Simulation summary

When gaseous GaMe2(NEtMe) (name: (ethylmethylamido)dimethylgallium) is calculated with ωB97M-V//ωB97X-D3(BJ), the vertical IP is 7.81 eV.
We ran HSE06 on r2SCAN+rVV10 geometries on brookite-type TiO2 in which germanium replaces 6 of the titanium atoms in 8 formula units (one quasi-random cell, stress-free, space group Pc) (remark: not checked against measurements; the brookite cell's phonons weren't tested) and found that its computed VBM–CBM gap is 4.66 eV.